{"formula": "Fe2PBr", "sg": "P4mm", "case": "nonmagnetic calculation", "xc": "PBE+D3(BJ)", "electronic density of states near the Fermi level (within about 0.4 eV) [states/eV per atom]": 0.875}